Calculated properties

formula, symmetry, system, functional, remark, result
amorphous Al2O3 with 7.2 OH per nm², -, "reaction O-H* + HfCpCl3 → O-HfCl3* + CpH (HfCpCl3 = trichloro(cyclopentadienyl)hafnium), 1.11 nm² cell", optB88-vdW//r2SCAN+rVV10, r2SCAN+rVV10 missed its lab check on barriers; a higher saddle may lie on the way; includes a surface proton's move; one patch of a glass that a learned potential made; other bonds change too; the slab has a lower form, activation barrier (from the adsorbed state) 1.11 eV
amorphous InGaZnO_x (In/Ga/Zn molar ratio 4/2/3), -, "O atom (bonded to 2 In and 1 Ga; 3.48 Å from the defect) at interstitial H (charge -1; as a hydroxyl; nearest metals In at 2.6 Å, In at 2.8 Å, Zn at 2.8 Å, In at 2.9 Å and Zn at 3.0 Å)", LAK on r2SCAN geometries, "such values missed their lab check; a learned potential made the glass; it may ionize in a larger cell; metals trap two of the electrons, and in HSE06 such forms are almost never as stable as charge +1", quadrupole coupling C_Q of ¹⁷O 4.41 MHz
clean (0001) surface of ruthenium, -, "(benzene)(1,3-cyclohexadiene)ruthenium adsorbed on a full inhibitor layer of acetylacetone (enol) (bound by Hacac → C5H7O2* + ½ H2; 2.5 per nm²), less one molecule per cell,, 1.57 nm² surface unit cell, gas-phase pressure of 10 Pa", transition-state theory on r2SCAN+rVV10, not checked against measurements; with estimated vibrations, "log10 of the equilibrium fractional coverage by the intact molecule, ignoring reactions (250 °C) -5.3"
"loss of one H atom from adsorbed CH₃NH to the Rh(111) surface, leaving CH₃N* and H*", -, -, rev-vdW-DF2, this method missed its lab check, activation barrier from the adsorbed reactant 0.82 eV
gas-phase dissociative ionization e⁻ + Sn(allyl)2 → Sn(allyl)⁺ + allyl + 2 e⁻, -, -, B2GP-PLYP-D3(BJ)//ωB97X-D3(BJ), not checked against measurements, thermochemical threshold energy at 0 K 8.17 eV
bare TiN(100), -, "bis(ethylcyclopentadienyl)ruthenium adsorbed on a full inhibitor layer of aniline (bound by aniline → C6H6N* + ½ H2; 4.5 per nm²), 1.78 nm² cell", optB88-vdW//r2SCAN+rVV10, not checked against measurements, molecular adsorption energy (negative if bound) -0.71 eV
gas-phase dissociative electron attachment e⁻ + LaMe → La + CH3⁻, -, -, B2GP-PLYP-D3(BJ)//ωB97X-D3(BJ), not checked against measurements; spin-contaminated; an atom's spin-orbit lowering may be too small, thermochemical threshold energy at 0 K 2.71 eV
vapor-phase elimination of atomic Br from ZrOBr₂ to give ZrOBr, -, -, CCSD(T)//ωB97X-D3(BJ), not checked against measurements, bond dissociation energy at 0 K 4.42 eV
out-diffusion of hydrogen at the stepped (321) surface of molybdenum, -, "hydrogen at 1.8 atoms/nm², resurfacing from the most favorable site at most 2.15 Å deep to the most favorable surface site", BEEF-vdW on rescaled rev-vdW-DF2 geometries, -, overall barrier (without zero-point energy) 0.10 eV
V + Ta system (two neutral atoms in free space), -, "lowest state identified, spin-unrestricted SCF", scalar-relativistic r2SCAN, -, expectation value of S² (0.3 Å apart) 2.02; expectation value of S² (0.35 Å apart) 2.02; expectation value of S² (0.4 Å apart) 0.00; expectation value of S² (0.45 Å apart) 0.00; expectation value of S² (0.5 Å apart) 0.00; expectation value of S² (0.6 Å apart) 0.00
surface reaction CoH(PF₃)₄* + H* ⟶ Co(PF₃)₄* + H₂* on the Al/Co-terminated CoAl(110) slab, -, -, optB88-vdW//rev-vdW-DF2, "the same calculation in rev-vdW-DF2 missed its lab check; only an estimate, as no saddle converged", activation barrier from the separately adsorbed reactants 0.65 eV
hexagonal GaN (gallium(III) nitride), No. 186, "Si on N's site at the prismatic stacking fault on (11-20), R = 1/2[11̄01], q = -1", DFT (r2SCAN), -, Bader charge of Si (on the site nearest the fault plane) -0.51 e; distance from Si to its nearest atom (on the site nearest the fault plane) 2.204 Å; distance from Si to its nearest atom (far from the fault) 2.195 Å
tetragonal (P42/nmc) Hf₀.₅Zr₀.₅O₂ doped with 6.25 at.% Si (cation basis), -, "-1% biaxial strain relative to the polar phase's (001) plane, lowest-energy orientation for this phase, one Hf₁₅Zr₁₅Si₂O₆₄ SQS cell", r2SCAN+rVV10, "the tetragonal cell is distorted, and is tetragonal only on average", density 8.059 g/cm³; effective polar phonon frequency 263 cm-1
bare Au(111), -, "etch step HBr(g) → Br (on 3 Au) + H (on 1 Au) (HBr breaking its H-Br bond), 1.16 nm² cell", r2SCAN+rVV10, not checked against measurements, activation barrier (from the adsorbed state) 0.21 eV; transition-state energy (relative to the separated reactants) -0.11 eV; reverse barrier 0.43 eV; overall barrier (largest rise from any state to a later one) 0.21 eV
α-cristobalite SiO2(101) with 4.9 single silanols per nm², -, "O atom (in C3H9O3Si; bonded to C and Si; accepting an H bond from O; one of 3 alike) of the adsorbed product of the step O-H* + SiPh(OMe)3 → O-Si(OMe)3* + C6H6, coverage 0.61 per nm²", HSE06 ΔSCF on r2SCAN+rVV10 geometries, "its lab check passed, but had no case like this; the product may have lower forms", "core-level O 1s binding energy (from the vacuum level of the adsorbate-free surface, calibrated to one measured line) 538.49 eV; core-level O 1s binding-energy shift (relative to the substrate's own line) 0.54 eV"
elementary step CH₂NH₂* + * → CH₂NH* + H* on tetragonal WSi₂(112) with Si termination, -, -, r2SCAN+rVV10//rev-vdW-DF2, the same calculation in rev-vdW-DF2 missed its lab check, activation barrier from the adsorbed reactant 1.09 eV
the (11-26)[1-100] symmetric tilt grain boundary in hcp Zr, -, -, DFT (PBEsol), the same calculation in r2SCAN missed its lab check; a lower structure may exist; may depend on the cell's size, grain boundary energy 0.583 J/m²
GaAl7N8, Cm, "As on Al's site, an ordered alloy, on the 2a site with 4 N neighbours at a mean 1.90 Å", DD-RSH-CAM, -, transition level above valence band (+2/0) 3.79 eV; transition level below conduction band (+2/0) 2.20 eV; transition level above valence band (0/-2) 5.09 eV; transition level below conduction band (0/-2) 0.90 eV
gas-phase dissociative ionization e⁻ + C2H3F → CHF=CH + H⁺ + 2 e⁻, -, parent molecule: fluoroethylene, B2GP-PLYP-D3(BJ)//ωB97X-D3(BJ), this method's mean absolute error is over its lab check's limit, thermochemical threshold energy at 0 K 18.43 eV
amorphous InGaZnO4 (cooled at 3 K/ps), -, "O atom (bonded to 2 In, 1 Ga and 1 Zn; 2.87 Å from the defect) (the higher in shift of 2 such) at an O vacancy holding one H (charge +1; as H on metal; the missing O was bonded to 2 In and 1 Ga; nearest metals Ga at 1.9 Å, In at 2.0 Å, In at 2.4 Å, Ga at 3.3 Å and Zn at 3.4 Å)", DFT (r2SCAN), "not checked against measurements; a learned potential made the glass; without the cell's charged background, about 0.2 eV higher per unit of positive charge; with the core hole its sign may differ", initial-state O 1s binding-energy shift (relative to its element's mean in the defect-free film) 0.34 eV; initial-state O 1s binding-energy shift (relative to the same atom without the defect) -0.02 eV
C at the Σ3 symmetric tilt boundary with (112) boundary plane and [11̄0] tilt axis in fcc Ir, -, 0.72 nm² per solute atom, DFT (r2SCAN), only its sign was checked against measurements, Rice-Wang change in the work of separation per solute atom (negative if embrittling) (solute at its most stable site on either fracture surface) -1.51 eV; change in the work of separation per area (solute at its most stable site on either fracture surface) -0.33 J/m²
AlH(N(CH3)3) adsorbed on Al-terminated γ-TiAl(110), -, -, rev-vdW-DF2, -, shortest bond from adsorbate Al to surface Ti 2.56 Å; shortest bond from adsorbate Al to surface Al 2.56 Å; shortest bond from adsorbate H to surface Al 1.80 Å; Al-N bond length within the adsorbate 2.08 Å; C-N bond length within the adsorbate 1.49 Å; Al-H bond length within the adsorbate 1.79 Å
bilayer ZrSe₂ in antiparallel alignment as it slides from the AbC AcB to the AbC BaC configuration, -, "ε_biaxial = -4%, registry given bottom first, anions in caps", optB86b-vdW, "not checked against measurements; rough, as the gap is nearly or fully closed; sensitive to the choice of valence shells", energy of a shear domain wall (Frenkel-Kontorova model) 0.607 eV/nm; energy of a tensile domain wall (Frenkel-Kontorova model) 1.021 eV/nm; width of a tensile domain wall (Frenkel-Kontorova model) 7.26 nm
Si–O bond cleavage in Si(OH)₂F-OSiH₃ (a cluster model of SiO₂) by H₂SO₄ in aqueous solution, -, "3 additional explicit water molecules, 1 M preassociated etchant, associative pathway", ωB97M-V/SMD//B3LYP-D4, this method missed its lab check, Gibbs energy of the product complex relative to the separated reactants (25 °C) 45.6 kJ/mol
Si (silicon), -, "hydrogen at an interstitial site neighboring a substitutional silver atom (Hᵢ–Ag_{Si}), -1 charge state, S = 1/2, symmetry close to Cs", DD-PBE0 on HSE06 geometries, not fully relaxed, net spin on all the Ag atoms 0.15 electrons; net spin on all the H atoms 0.02 electrons; net spin on all the Si atoms 0.83 electrons
trigonal Pt₂Al₃, No. 164, interstitial aluminum (Alᵢ), PBEsol + transition-state theory with r2SCAN vibrations, the same calculation in r2SCAN missed its lab check on diffusion in compounds, log10 of the defect's own diffusion coefficient in cm²/s at 300 °C (along c) -7.5
dissociative electron attachment to gas-phase TaHF₃ yielding F⁻ and TaHF₂, -, -, ωB97M-V//ωB97X-D3(BJ), not checked against measurements; a ground state's spin is unsure, thermochemical threshold energy at 0 K 2.69 eV
amorphous InGaZnO_x (In/Ga/Zn molar ratio 3/2/1), -, "O atom (bonded to 1 In and 2 Ga; 3.03 Å from the defect) at an O vacancy holding one H (charge +1; as H on metal; the missing O was bonded to 3 In and 1 Ga; nearest metals Ga at 2.1 Å, In at 2.2 Å, In at 2.3 Å, In at 2.6 Å and Zn at 3.6 Å)", DFT (r2SCAN), such values missed their lab check; a learned potential made the glass, quadrupole coupling C_Q of ¹⁷O 6.22 MHz; field-gradient asymmetry η 0.67
"freestanding (111)-oriented HfO₂ thin film 5 cation layers thick, cut from the ferroelectric orthorhombic Pca2_1 phase", -, "polar c direction, ε∥ = +3% (biaxial), each 48 Å² cell carrying 1 extra OH⁻ on its positive surface and 1 extra H⁺ on its negative surface", r2SCAN+rVV10, not checked against measurements, effective coordination number in cation layer 1 (counted from the polarization's positive face) 5.7; effective coordination number in cation layer 2 (counted from the polarization's positive face) 6.5; effective coordination number in cation layer 3 (counted from the polarization's positive face) 6.6; effective coordination number in cation layer 4 (counted from the polarization's positive face) 6.6; effective coordination number in cation layer 5 (counted from the polarization's positive face) 5.6
initial intermediate in aqueous-phase Hf–O bond breaking by HF₂⁻ in the Hf(OH)₃–OHf(OH)₃ cluster model of HfO₂, -, "1 further explicit water, etchant at 1 mol/L, a path on which the metal first binds the new group; at this point: with the bond whole and a new group other than water on the metal", ωB97M-V/SMD//B3LYP-D4, -, Hf-O Wiberg bond order (bond to the leaving group) 0.93; intrinsic atomic orbital charge on the central Hf 1.82 e; intrinsic atomic orbital charge on the leaving O -0.88 e; Hf-F Wiberg bond order (new bond) 0.65
the gas-phase addition RuO4 + CH3OH → RuO2(OHCH2O)(OH), -, -, r2SCAN-D4//ωB97X-D3(BJ), not checked against measurements, reaction enthalpy at 298 K -133.3 kJ/mol
monoclinic (P21/c) Hf0.5Zr0.5O2 with Be on 6.25% of the cation sites and compensating vacancies on 3.12% of the O sites, -, "stress-free, one quasi-random Hf15Zr15Be2O62 cell", DFT (r2SCAN), not checked against measurements, shortest edge of the pseudocubic cell 5.145 Å; middle edge of the pseudocubic cell 5.167 Å; longest edge of the pseudocubic cell 5.331 Å